DFT results

Formula & Space group & Method & Largest atomic moment [μB] & Magnetisation [T] & Lead of parallel spins over the best other order [meV per magnetic atom] \\
\hline
Ba2CuCoN2 & P2/c & r²SCAN & 1.45 & 0.00 & -215 \\